First-principles data

NbPb6V2 in #21; revTPSS (remark: doubtful: it includes the strain energy of another functional's geometry); E_f 0.44 eV atom⁻¹
nickel(IV) oxide in #225; rVV10; E_f -0.44 eV atom⁻¹